DFT results

- YBS3O12 (#15), Y_i: r2SCAN with HSE06 band edges emission width at 300 K (hole capture at charge -3) 1.08 eV
- ScWN3 (#11), Sc_W: r2SCAN with HSE06 band edges (remark: further charges may be stable) emission width at 300 K (electron capture at charge -2) 0.49 eV
- BaSb2Se4 (#14), Va_Se, Wyck. 4e, frac. coords [0.23, 0.16, 0.57]: r2SCAN+rVV10 with HSE06 band edges (remark: further charges may be stable) emission width at 300 K (electron capture at charge +1) 0.37 eV
- CaTi2O4-type MgAl2O4, Al_i: r2SCAN with HSE06 band edges (remark: further charges may be stable) emission width at 300 K (hole capture at charge +1) 0.92 eV
- AgP15 (#2), Ge_P, Wyckoff site 2i, x = 0.37, y = 0.55, z = 0.63: r2SCAN+rVV10 with HSE06 band edges emission width at 300 K (electron capture at charge 0) 0.18 eV
- YAB (YAl3(BO3)4) (#155), Zr_Y: r2SCAN with HSE06 band edges emission width at 300 K (hole capture at charge 0) 0.74 eV
- wolframite InNbO4, vanadium on the niobium site: HSE06 hybrid DFT emission width at 300 K (hole capture at charge -1) 0.68 eV
- ferroelectric LiTaO3, Cl_O: HSE06 hybrid DFT (remark: further charges may be stable) emission width at 300 K (hole capture at charge 0) 0.68 eV
- B-Ta2O5, Ga_Ta: r2SCAN with HSE06 band edges (remark: further charges may be stable) emission width at 300 K (electron capture at charge -1) 0.74 eV
- Na3AsS3 (#198), Na_As: r2SCAN with HSE06 band edges emission width at 300 K (electron capture at charge -1) 0.48 eV
- Ba4Nb2TeO12 (#160), Ti_Nb, Wyckoff site 3a, x = 0, y = 0, z = 0.29: r2SCAN with HSE06 band edges emission width at 300 K (electron capture at charge 0) 0.62 eV
- MgNb2O6 (#60), W_Nb: DD-RSH-CAM (remark: further charges may be stable) emission width at 300 K (hole capture at charge 0) 0.81 eV